DFT results

Task: estimate the DFT (r2SCAN) result for a free-standing 1.19 nm diameter [111] nanowire of W [Im-3m] (19 atoms per repeat).
Answer: mean change in bond length on relaxing from the ideal cut -1.8 % and largest distance between nuclei across the wire 10.0 Å

Task: estimate the LAK on r²SCAN geometries result for an O atom (bonded to 3 In and 1 Ga; 2.49 Å from the defect) at interstitial H (charge -1; as H on metal; nearest metals Zn at 1.6 Å, In at 1.8 Å, In at 3.0 Å, Ga at 3.2 Å and In at 3.2 Å) in amorphous 4:1:1 indium-gallium-zinc oxide (remark: such values missed their lab check; a learned potential made the glass; usually not the lowest form at this charge).
Answer: quadrupole coupling C_Q of ¹⁷O 2.37 MHz

Task: estimate the DFT-PBEsol result for the Σ3 (112) twin boundary in B20 CoSi (remark: not checked against measurements).
Answer: grain boundary energy 1.179 J/m²

Task: estimate the HSE06 ΔSCF result for a Ga atom (bonded to 3 N at 1.87 to 1.90 Å; 2.2 Å from the defect's centre; 1.3 Å into the Al0.25Ga0.75N from the interface at the Ga face (0001) of Al0.25Ga0.75N) at an O vacancy (charge +2; 0.8 Å into the amorphous Al2O3 from the interface at the Ga face (0001) of Al0.25Ga0.75N) in a stack of Al2O3 on Al0.25Ga0.75N(0001) (remark: atoms' shifts narrowly missed their lab check; one small model of the interface; the glass has partly ordered).
Answer: core-level Ga 2p binding-energy shift (relative to the same atom without the defect) 1.65 eV

Q: What does HSE06 on r²SCAN geometries give for an O atom (bonded to 3 In and 1 Ga; 3.40 Å from the defect) at an O vacancy holding one H (charge -1; as H on metal; the missing O was bonded to 3 In; nearest metals In at 1.9 Å, In at 1.9 Å, In at 2.0 Å, Zn at 2.9 Å and Ga at 3.5 Å) in amorphous InGaZnO4 quenched at 3 K/ps (remark: such values missed their lab check; a learned potential made the glass; metals trap two of the electrons, and in HSE06 such forms are almost never as stable as charge +1; includes a lasting rearrangement of the glass)?
A: The quadrupole coupling C_Q of ¹⁷O is -2.59 MHz.

Q: What does PBEsol ΔSCF on r²SCAN+rVV10 geometries give for a C atom (bonded to 3 H and C) of gaseous ethanethiol (EtSH) (molecule in vacuo)?
A: The core-level C 1s binding energy (from the vacuum level, calibrated to one measured line) is 290.92 eV and the core-level C 1s binding-energy shift (relative to C bonded to 4 H in gaseous CH4) is 0.08 eV.

Task: estimate the DFT (r2SCAN) result for nitrogen vacancy near the Si4O5N2/Si(001) interface (d = 0.1 Å from interface 2 into a-Si4O5N2, local coordination 3 × Si) (remark: one site in one model; a metastable level in HSE06; the defect moves or rebonds away from this site; includes a wider rearrangement of the stack; the same calculation in HSE06 missed its lab check).
Answer: transition level above valence band of Si (0/-1) 0.48 eV

Q: What does r²SCAN+rVV10 give for the reaction P=O + NH3 → P(NH2)-OH of one molecule with one P=O bond in phosphosilicate glass with one P to eight Si (modelled as Si32P4O74) (at one 1.45 Å bond picked as typical, with the attacked P bonded to 4 O, and the double bond's O to 1 P) (remark: barely checked against measurements; the glass is a bond-switching model; probably about 0.2 eV too low, to judge by coupled cluster on molecules)?
A: The transition-state energy (relative to the free gas and the empty glass) is 1.38 eV and the activation barrier (from the molecule's lowest state beside the bond) is 1.83 eV.